formula & symmetry & case & functional & remark & result \\
\hline
CuPt3 & C2/m, no. 12 & - & DFT (PBEsol) & - & density of states within about 0.4 eV of the Fermi energy 1.080 states/eV per atom \\
TiZrSi2(100) slab & Pmn21, no. 31 & thickness t = 3.7 Å & r2SCAN meta-GGA & - & density of states within about 0.2 eV of the Fermi energy 0.615 states/eV per atom \\
GaCd2AgS4 & Pmn21, no. 31 & Ni on the Ga site, on 1 of 4 sublattice sites & r2SCAN meta-GGA & - & total magnetization of the cell 3 Bohr magnetons; largest on-site spin moment 1.539 Bohr magnetons \\
Rh2CaGeP & I4mm, no. 107 & neutral Ca vacancy defect, 25-atom supercell, elemental reference states & HSE06 hybrid DFT & doubtful: it includes the strain energy of another functional's geometry & formation enthalpy 2.84 eV \\